Calculated properties

Task: estimate the transition-state theory on optB88-vdW//r²SCAN+rVV10 result for the reaction Ru(tmm)(CO)3 → Ru(tmm)(CO)2* + CO* (Ru(tmm)(CO)3 = tricarbonyl(trimethylenemethane)ruthenium) at a full inhibitor layer of pentanenitrile (bound by BuCN → C5H8N* + ½ H2; 2.8 per nm²) on bare TiN(100) (1.78 nm² cell, gas at 10 Pa) (remark: not checked against measurements; from a constrained structure, not a true saddle; its electronic state is in doubt; with estimated vibrations).
Answer: Arrhenius activation energy for reaction from the adsorbed state (250 °C) 1.47 eV, log10 of the surface reaction rate constant relative to the adsorbed state, k in s⁻¹, T = 250 °C -1.1 and log10 of the forward rate per site in s⁻¹ at 250 °C, ignoring the reverse reaction -6.5

Q: What does transition-state theory on rev-vdW-DF2//r²SCAN+rVV10 give for the reaction Hf(NMe2)4 → C8H23HfN4* + H* (by C-H scission; Hf(NMe2)4 = tetrakis(dimethylamido)hafnium) at a full inhibitor layer of benzenethiol (bound by PhSH → C6H5S* + ½ H2; 2.0 per nm²), less one molecule per cell, on clean tungsten (110) surface (1.48 nm² cell, gas at 10 Pa) (remark: not checked against measurements; with estimated vibrations)?
A: The Arrhenius activation energy for reaction from the adsorbed state (250 °C) is 0.40 eV, the log10 of the surface reaction rate constant relative to the adsorbed state, k in s⁻¹, T = 250 °C is 9.3, the log10 of the reverse rate constant in s⁻¹ at 250 °C is 6.4 and the log10 of the reaction probability at 250 °C is 0.0.

Q: What does transition-state theory on rev-vdW-DF2//r²SCAN+rVV10 give for the reaction HfCl4 → HfCl4* (between the inhibitors) at a full inhibitor layer of phenylphosphonic acid (bound by PhPO3H2 → PC6H6O3* + ½ H2; 4.7 per nm²), less one molecule per cell, on clean copper (111) surface (1.48 nm² cell, gas at 10 Pa) (remark: not checked against measurements; from a constrained structure, not a true saddle; the inhibitors move aside, over an unknown barrier; the top may be a constrained point on the way into the layer; with estimated vibrations)?
A: The Arrhenius activation energy for reaction from the adsorbed state (250 °C) is 0.47 eV, the log10 of the surface reaction rate constant relative to the adsorbed state, k in s⁻¹, T = 250 °C is 7.5, the log10 of the reverse rate constant in s⁻¹ at 250 °C is -4.8 and the log10 of the reaction probability at 250 °C is -5.3.

Q: What does transition-state theory on HSE06-D3(BJ)//r²SCAN+rVV10 give for the reaction RuCpEt(CO)2 → Ru(C5H5)Et(CO)* + CO (RuCpEt(CO)2 = dicarbonyl(cyclopentadienyl)(ethyl)ruthenium) at a full inhibitor layer of acetic acid (bound by AcOH + OH* → C2H3O2* + H2O; 3.4 per nm²) on amorphous SiO2 surface with an OH density of 4.1 nm⁻² (1.45 nm² cell, gas at 10 Pa) (remark: not checked against measurements; an unconfirmed saddle; one patch of a glass that a learned potential made; the slab has a lower form; with estimated vibrations)?
A: The Arrhenius activation energy for reaction from the adsorbed state (250 °C) is 2.29 eV, the log10 of the surface reaction rate constant relative to the adsorbed state, k in s⁻¹, T = 250 °C is -8.9, the log10 of the reverse rate constant in s⁻¹ at 250 °C is 10.4 and the log10 of the reaction probability at 250 °C is -20.7.

Task: estimate the transition-state theory on rev-vdW-DF2//r²SCAN+rVV10 result for the reaction O-H* + MoOCl4 → O-MoOCl3* + HCl on Si-OH/Ge-H-terminated Si0.5Ge0.5(100), every dimer having OH on its Si and H on its Ge, on alternate sides of the row (1.22 nm² cell, gas at 10 Pa) (remark: this method missed its lab check on sticking probabilities; an electron probably moves on adsorption; one random arrangement of the alloy).
Answer: Arrhenius activation energy for reaction from the adsorbed state (250 °C) 0.72 eV and log10 of the surface reaction rate constant relative to the adsorbed state, k in s⁻¹, T = 250 °C 5.0

Q: What does transition-state theory on HSE06-D3(BJ)//r²SCAN+rVV10 give for the reaction C6H4N3* + H2O → benzotriazole + OH* at a full inhibitor layer of benzotriazole (bound by benzotriazole + OH* → C6H4N3* + H2O; 4.2 per nm²) on amorphous HfO2 surface with an OH density of 6.7 nm⁻² (1.19 nm² cell, gas at 10 Pa) (remark: r2SCAN+rVV10 missed its lab check on layers' densities and losses; one patch of a glass that a learned potential made)?
A: The Arrhenius activation energy for reaction from the adsorbed state (250 °C) is 0.18 eV, the log10 of the surface reaction rate constant relative to the adsorbed state, k in s⁻¹, T = 250 °C is 10.7, the Ea for desorption of the gaseous product (Arrhenius, 250 °C) is 0.95 eV, the common logarithm of k_des in s⁻¹ for the volatile product at 250 °C is 9.6 and the log10 of the reaction probability at 250 °C is -1.1.

Q: What does transition-state theory on r²SCAN+rVV10 give for the reaction RuO4 → RuO3* + O* at a full inhibitor layer of octylphosphonic acid (bound by OctPO3H2 → PC8H18O3* + ½ H2; 5.7 per nm²), less one molecule per cell, on clean ruthenium (0001) surface (1.57 nm² cell, gas at 10 Pa) (remark: not checked against measurements; a structure isn't fully relaxed; from a constrained structure, not a true saddle; other bonds change too; the adsorbed precursor is ionized, so this holds only at about one per cell; the reference layer relaxed to a lower form; the top may be a constrained point on the way into the layer; with estimated vibrations)?
A: The Arrhenius activation energy for reaction from the adsorbed state (250 °C) is 0.38 eV, the log10 of the forward prefactor in s⁻¹ at 250 °C, with the adsorbed state as the initial state is 12.1 and the log10 of the surface reaction rate constant relative to the adsorbed state, k in s⁻¹, T = 250 °C is 8.4.

Q: What does transition-state theory on r²SCAN+rVV10 give for the reaction O-H* + MoO2Cl2 → O-MoO2Cl* + HCl at a full inhibitor layer of acetic acid (bound by AcOH + OH* → C2H3O2* + H2O; 4.1 per nm²), less one molecule per cell, on amorphous MoO3 with 4.1 OH per nm² (a model of molybdenum's native oxide) (1.46 nm² cell, gas at 10 Pa) (remark: not checked against measurements; a structure isn't fully relaxed; from a constrained structure, not a true saddle; one patch of a glass that a learned potential made; the reference layer relaxed to a lower form; with estimated vibrations)?
A: The Arrhenius activation energy for reaction from the adsorbed state (400 °C) is 0.44 eV, the log10 of the forward prefactor in s⁻¹ at 400 °C, with the adsorbed state as the initial state is 13.2, the log10 of the surface reaction rate constant relative to the adsorbed state, k in s⁻¹, T = 400 °C is 10.0 and the log10 of the reaction probability at 400 °C is -3.5.

Q: What does transition-state theory on HSE06-D3(BJ)//r²SCAN+rVV10 give for the reaction MoO2(acac)* + H2 → MoHO2* + Hacac on Cu2O(100) with 5.6 bridging OH per nm² (a model of copper's native oxide), carrying the product of O-H* + MoO2(acac)2 → O-MoO2(acac)* + Hacac (1.43 nm² cell, gas at 10 Pa) (remark: not checked against measurements; the precursor's own reaction is doubtful)?
A: The Arrhenius activation energy for reaction from the adsorbed state (250 °C) is 1.21 eV, the log10 of the surface reaction rate constant relative to the adsorbed state, k in s⁻¹, T = 250 °C is -0.6, the log10 of the reverse rate constant in s⁻¹ at 250 °C is 8.1, the Ea for desorption of the gaseous product (Arrhenius, 250 °C) is 0.69 eV, the common logarithm of k_des in s⁻¹ for the volatile product at 250 °C is 11.5 and the log10 of the reaction probability at 250 °C is -13.4.

Q: What does transition-state theory on rev-vdW-DF2//r²SCAN+rVV10 give for the reaction Ru(tmm)(CO)3 → RuC7H6O3* (in which the surface's O-H bond parts; Ru(tmm)(CO)3 = tricarbonyl(trimethylenemethane)ruthenium) at a full inhibitor layer of (dimethylamino)trimethylsilane (bound by SiMe3(NMe2) + H* → SiC3H9* + C2H7N; 2.8 per nm²), less one molecule per cell, on hydroxylated wurtzite ZnO(0001), with 5.6 bridging OH per nm² (1.44 nm² cell, gas at 10 Pa) (remark: not checked against measurements; the polar slab has an unscreened field; with estimated vibrations)?
A: The Arrhenius activation energy for reaction from the adsorbed state (250 °C) is 0.64 eV, the log10 of the surface reaction rate constant relative to the adsorbed state, k in s⁻¹, T = 250 °C is 5.8 and the log10 of the forward rate per site in s⁻¹ at 250 °C, ignoring the reverse reaction is -2.3.

Task: estimate the transition-state theory on optB88-vdW//r²SCAN+rVV10 result for the reaction O-H* + Ru(dmbd)(CO)3 → O-Ru(CO)3(dmbd·H)* (Ru(dmbd)(CO)3 = tricarbonyl(2,3-dimethylbutadiene)ruthenium) on silicon (100)-(2×1) surface in which every dimer carries one OH group and one hydrogen atom (OH always on the same side of the row) (1.18 nm² cell, gas at 10 Pa) (remark: r2SCAN+rVV10 missed its lab check on sticking probabilities; the saddle may be that of another motion).
Answer: Arrhenius activation energy for reaction from the adsorbed state (250 °C) 1.29 eV, log10 of the surface reaction rate constant relative to the adsorbed state, k in s⁻¹, T = 250 °C 0.1, log10 of the reverse rate constant in s⁻¹ at 250 °C 3.8 and log10 of the forward rate per site in s⁻¹ at 250 °C, ignoring the reverse reaction -6.8

Q: What does transition-state theory on r²SCAN+rVV10 give for the reaction Ru(tmm)(CO)3 → RuC6H6O2* + CO* (Ru(tmm)(CO)3 = tricarbonyl(trimethylenemethane)ruthenium) at a full inhibitor layer of butanethiol (bound by BuSH → C4H9S* + ½ H2; 5.0 per nm²), less one molecule per cell, on 0.50 ML O/Mo(110) in the (2×1) phase (3-fold hollow sites) (1.82 nm² cell, gas at 10 Pa) (remark: not checked against measurements; a higher saddle may lie on the way; an unconfirmed saddle; the reference layer relaxed to a lower form; with estimated vibrations)?
A: The Arrhenius activation energy for reaction from the adsorbed state (250 °C) is 2.14 eV, the log10 of the forward prefactor in s⁻¹ at 250 °C, with the adsorbed state as the initial state is 12.5, the log10 of the surface reaction rate constant relative to the adsorbed state, k in s⁻¹, T = 250 °C is -8.1, the log10 of the reverse rate constant in s⁻¹ at 250 °C is 2.3 and the log10 of the forward rate per site in s⁻¹ at 250 °C, ignoring the reverse reaction is -18.0.